Calculated properties

r2SCAN gives VCrAl (P3m1) a 3d orbital population per V atom (occupied states) of 4.0, a band center ε_3d − E_F of occupied V states of -1.20 eV, a 3d orbital population per Cr atom (occupied states) of 5.2, a band center ε_3d − E_F of occupied Cr states of -1.61 eV, a 3p orbital population per Al atom (occupied states) of 2.5 and a band center ε_3p − E_F of occupied Al states of -3.06 eV.
r2SCAN predicts that NaBa4CuO4(CO3)2 (I-42m) has a 2p orbital population per O atom (occupied states) of 5.0 and an occupied O 2p band centre relative to the VBM of -2.88 eV.
r2SCAN gives Sr3NiIn3 (C2/m) a 3d orbital population per Ni atom (occupied states) of 9.0, a band center ε_3d − E_F of occupied Ni states of -1.39 eV, a 5s orbital population per In atom (occupied states) of 1.5, a band center ε_5s − E_F of occupied In states of -5.30 eV, a 5p orbital population per In atom (occupied states) of 2.7 and a band center ε_5p − E_F of occupied In states of -1.57 eV.
r2SCAN gives VCo2B4 (Immm) a 3d orbital population per V atom (occupied states) of 3.9, a band center ε_3d − E_F of occupied V states of -3.12 eV, a 3d orbital population per Co atom (occupied states) of 7.8, a band center ε_3d − E_F of occupied Co states of -2.29 eV, a 2p orbital population per B atom (occupied states) of 2.6 and a band center ε_2p − E_F of occupied B states of -5.72 eV.
r2SCAN gives UPt2Ge2 (P4/nmm) a 6d orbital population per U atom (occupied states) of 2.5, a band center ε_6d − E_F of occupied U states of -3.26 eV, a 5f orbital population per U atom (occupied states) of 3.0, a band center ε_5f − E_F of occupied U states of -0.71 eV, a 5d orbital population per Pt atom (occupied states) of 8.9 and a band center ε_5d − E_F of occupied Pt states of -4.15 eV.
r2SCAN+rVV10 predicts that C12H11Cl2HgNOS (P-1) has a 2p orbital population per C atom (occupied states) of 2.8, an occupied C 2p band centre relative to the VBM of -4.83 eV, a 2p orbital population per O atom (occupied states) of 4.6, an occupied O 2p band centre relative to the VBM of -2.75 eV, a 3p orbital population per S atom (occupied states) of 3.8 and an occupied S 3p band centre relative to the VBM of -3.08 eV.
r2SCAN gives YMoON2 (P1) a 2p orbital population per N atom (occupied states) of 4.0 and a band center ε_2p − E_F of occupied N states of -4.44 eV.
r2SCAN+U gives BaNiFeF7 (Cc) a 2p orbital population per F atom (occupied states) of 5.7 and an occupied F 2p band centre relative to the VBM of -3.08 eV.
r2SCAN predicts that CaRh4Ge2 (P42/mnm) has a 4d orbital population per Rh atom (occupied states) of 8.4, a band center ε_4d − E_F of occupied Rh states of -2.64 eV, a 4s orbital population per Ge atom (occupied states) of 1.4, a band center ε_4s − E_F of occupied Ge states of -9.40 eV, a 4p orbital population per Ge atom (occupied states) of 2.9 and a band center ε_4p − E_F of occupied Ge states of -3.64 eV.
r2SCAN gives Sc4RuPt3 (P4/mmm) a 3d orbital population per Sc atom (occupied states) of 1.8, a band center ε_3d − E_F of occupied Sc states of -2.83 eV, a 4d orbital population per Ru atom (occupied states) of 7.5, a band center ε_4d − E_F of occupied Ru states of -2.11 eV, a 5d orbital population per Pt atom (occupied states) of 9.0 and a band center ε_5d − E_F of occupied Pt states of -3.87 eV.
r2SCAN+U predicts that Ca2CoIrO6 (P-1) has a 3d orbital population per Co atom (occupied states) of 7.1, an occupied Co 3d band centre relative to the VBM of -2.87 eV, a 5d orbital population per Ir atom (occupied states) of 6.1, an occupied Ir 5d band centre relative to the VBM of -5.18 eV, a 2p orbital population per O atom (occupied states) of 5.1 and an occupied O 2p band centre relative to the VBM of -3.15 eV.
r2SCAN predicts that Nb4Co4Si7 (I4/mmm) has a 4d orbital population per Nb atom (occupied states) of 4.4, a band center ε_4d − E_F of occupied Nb states of -2.81 eV, a 3d orbital population per Co atom (occupied states) of 8.0, a band center ε_3d − E_F of occupied Co states of -2.36 eV, a 3p orbital population per Si atom (occupied states) of 2.8 and a band center ε_3p − E_F of occupied Si states of -4.54 eV.
r2SCAN predicts that La2AsO2 (I4/mmm) has a 5d orbital population per La atom (occupied states) of 1.3, a band center ε_5d − E_F of occupied La states of -3.30 eV, a 4f orbital population per La atom (occupied states) of 0.2, a band center ε_4f − E_F of occupied La states of -2.63 eV, a 4s orbital population per As atom (occupied states) of 1.7 and a band center ε_4s − E_F of occupied As states of -9.42 eV.
r2SCAN+rVV10 predicts that Rb2Zn2AsP (P-6m2) has a 4p orbital population per As atom (occupied states) of 4.7, an occupied As 4p band centre relative to the VBM of -2.14 eV, a 3p orbital population per P atom (occupied states) of 4.7 and an occupied P 3p band centre relative to the VBM of -2.22 eV.
r2SCAN+rVV10 gives Ba4Sb2F (I4/mmm) a 2p orbital population per F atom (occupied states) of 5.6 and a band center ε_2p − E_F of occupied F states of -8.43 eV.
r2SCAN gives Ti6CS2 (C2/m) a 3d orbital population per Ti atom (occupied states) of 3.0, a band center ε_3d − E_F of occupied Ti states of -1.87 eV, a 2p orbital population per C atom (occupied states) of 3.4, a band center ε_2p − E_F of occupied C states of -3.62 eV, a 3p orbital population per S atom (occupied states) of 4.5 and a band center ε_3p − E_F of occupied S states of -6.19 eV.
r2SCAN predicts that CsCu3TiS4 (P21/m) has a 3p orbital population per S atom (occupied states) of 4.9 and an occupied S 3p band centre relative to the VBM of -3.46 eV.
r2SCAN predicts that ScMgAg2 (P4/mmm) has a 3d orbital population per Sc atom (occupied states) of 1.9, a band center ε_3d − E_F of occupied Sc states of -1.81 eV, a 4d orbital population per Ag atom (occupied states) of 9.8 and a band center ε_4d − E_F of occupied Ag states of -5.35 eV.
r2SCAN+rVV10 gives C2H4N3O4PZn (Pca21) a 2p orbital population per O atom (occupied states) of 5.1, an occupied O 2p band centre relative to the VBM of -2.80 eV, a 2p orbital population per N atom (occupied states) of 3.6, an occupied N 2p band centre relative to the VBM of -4.19 eV, a 1s orbital population per H atom (occupied states) of 0.6 and an occupied H 1s band centre relative to the VBM of -6.85 eV.
r2SCAN predicts that Pt9Sn2Bi (P4/mmm) has a 5d orbital population per Pt atom (occupied states) of 9.1, a band center ε_5d − E_F of occupied Pt states of -3.58 eV, a 5s orbital population per Sn atom (occupied states) of 1.4, a band center ε_5s − E_F of occupied Sn states of -8.64 eV, a 5p orbital population per Sn atom (occupied states) of 2.5 and a band center ε_5p − E_F of occupied Sn states of -5.71 eV.
r2SCAN gives NbV3Cr4 (P4/mmm) a 4d orbital population per Nb atom (occupied states) of 4.4, a band center ε_4d − E_F of occupied Nb states of -2.27 eV, a 3d orbital population per V atom (occupied states) of 3.9, a band center ε_3d − E_F of occupied V states of -1.54 eV, a 3d orbital population per Cr atom (occupied states) of 5.2 and a band center ε_3d − E_F of occupied Cr states of -1.65 eV.
r2SCAN predicts that RuRhCuSi (F-43m) has a 4d orbital population per Ru atom (occupied states) of 7.6, a band center ε_4d − E_F of occupied Ru states of -2.54 eV, a 4d orbital population per Rh atom (occupied states) of 8.4, a band center ε_4d − E_F of occupied Rh states of -2.99 eV, a 3d orbital population per Cu atom (occupied states) of 9.7 and a band center ε_3d − E_F of occupied Cu states of -2.93 eV.
r2SCAN+rVV10 predicts that Y5PdTe4 (I4/m) has a 5p orbital population per Te atom (occupied states) of 4.6 and a band center ε_5p − E_F of occupied Te states of -4.11 eV.
r2SCAN gives Ca2Ag2Al (C2/m) a 4d orbital population per Ag atom (occupied states) of 9.8, a band center ε_4d − E_F of occupied Ag states of -5.24 eV, a 3p orbital population per Al atom (occupied states) of 2.9 and a band center ε_3p − E_F of occupied Al states of -2.19 eV.